crystal  symmetry  functional  result
AgH2OCl  Pmma  LDA  E_f -0.97 eV atom⁻¹
ScLuP2  R-3m  PBEsol  atomic volume 19.2 Å3/atom